YNiB2 (space group Amm2), +2.25% uniaxial strain along [100] by hybrid DFT (HSE06) -> calculated band-gap energy 0.0 eV
MnGe4S2Se3 (space group R3m) by DFT-PBEsol (remark: not the ground state) -> lowest zone-centre optic mode frequency (negative when imaginary) 40.95 1/cm